r²SCAN run on ordered CoGe0.0625Si0.9375 (space group Fm-3m, #225) finished: magnetization M = 0.47 μ_B/atom
r²SCAN run on Nb36 O96 Sn1 Sr5 (space group C2, #5) finished: magnetization M = 0.00 μ_B/atom
r2SCAN+rVV10 run on Ca2 Cd1 Se3 (space group C2/c, #15) finished: magnetization M = 0.00 μ_B/atom
r²SCAN run on Ba24 Co1 O40 Sn7 (space group I-4, #82) (remark: the magnetic order is undecided) finished: magnetization M = 0.07 μ_B/atom
HSE run on Ba1 Cd15 O16 (space group Im-3m, #229) finished: magnetization M = 0.00 μ_B/atom
r²SCAN run on C15 Laves phase BaPd2 (space group Fd-3m) finished: magnetization M = 0.00 μ_B/atom
r2SCAN+rVV10 run on nickel thiocyanate (space group C2/m, #12) finished: magnetization M = 0.00 μ_B/atom
r²SCAN run on N8 Ta1 Ti4 Zr1 (space group Amm2, #38) finished: magnetization M = 0.00 μ_B/atom
r²SCAN run on Ru1 V3 Zr2 (space group P63/mmc, #194) (remark: the magnetic order is undecided) finished: magnetization M = 0.00 μ_B/atom
r²SCAN run on Mo2 Sc3 Si3 (space group P63/mcm, #193) finished: magnetization M = 0.00 μ_B/atom
r²SCAN run on Ru1 Zn6 (space group Fm-3m, #225) finished: magnetization M = 0.00 μ_B/atom
HSE06+D3 run on MgSnAsP (space group I212121) finished: magnetization M = 0.00 μ_B/atom
r²SCAN run on Gd2(CN2)NI (space group Cmmm) finished: magnetization M = 0.00 μ_B/atom
r2SCAN+rVV10 run on Pt1 Te1 (space group R-3m, #166) finished: magnetization M = 0.00 μ_B/atom
HSE run on LiCa7V8O16 (space group C2/m) finished: magnetization M = 0.00 μ_B/atom
r²SCAN run on As1 Fe1 Pd5 (space group P4/mmm, #123) finished: magnetization M = 0.00 μ_B/atom
r²SCAN run on yttrium difluoride (space group I4/mmm, #139) (remark: the magnetic order is undecided) finished: magnetization M = 0.26 μ_B/atom
HSE run on Bi2 In1 Nb1 O7 (space group Imma, #74) finished: magnetization M = 0.00 μ_B/atom
HSE06+D3 run on Au2 Hg1 Se2 Sn1 Te2 (space group C2, #5) finished: magnetization M = 0.00 μ_B/atom
r²SCAN run on Nb1 O4 Si1 (space group Pmmn, #59) finished: magnetization M = 0.00 μ_B/atom
r²SCAN run on Nb5W4 (space group I4/mmm) finished: magnetization M = 0.00 μ_B/atom
r²SCAN run on Y6ZnGe2S14 (space group P3) finished: magnetization M = 0.00 μ_B/atom
r2SCAN+U+rVV10 run on Ca1 Mo2 O4 (space group Fd-3m, #227) finished: magnetization M = 0.00 μ_B/atom
r²SCAN run on Hf3Zr2Ge3 (space group P63/mcm) finished: magnetization M = 0.00 μ_B/atom
r²SCAN run on LiBaN (space group Pnma) finished: magnetization M = 0.00 μ_B/atom
r²SCAN run on Al5 Fe6 Ga1 (space group C2/m, #12) finished: magnetization M = 0.00 μ_B/atom
GGA-PBEsol run on Ni2 Si3 Zr1 (space group I4/mmm, #139) finished: magnetization M = 0.00 μ_B/atom
r²SCAN run on Sr2SnO4 (space group Pbam) finished: magnetization M = 0.00 μ_B/atom
rev-vdW-DF2 run on Al1 Sc1 Te3 (space group Cmc21, #36) finished: magnetization M = 0.00 μ_B/atom
r2SCAN+rVV10 run on Ga5 Mn2 Sc1 (space group I4/mmm, #139) finished: magnetization M = 0.00 μ_B/atom
r2SCAN+rVV10 run on Cd1 Cs1 Se3 Sm1 (space group Cmcm, #63) (remark: 4f moments left out) finished: magnetization M = 0.00 μ_B/atom
r2SCAN+rVV10 run on Al1 Hf2 Si2 (space group P4/mbm, #127) finished: magnetization M = 0.00 μ_B/atom